Computed values

Within PBE0-D3(BJ) on r2SCAN+rVV10 geometries, the reaction Al-O + H2 → Al-H + H-O of one molecule with one Al-O bond in a-Al3O3N (cleavage of one 1.74 Å bond selected for a low-lying TS, attacked Al coordinated to 3 O and 1 N, departing O to 3 Al at 117° and 126° relative to the cleaved bond) (remark: a learned potential made the glass) is found to have a theoretical gap of the cell at Γ (before the molecule comes) of 5.61 eV and a theoretical gap of the cell at Γ (with the molecule beside it, before it reacts) of 5.70 eV.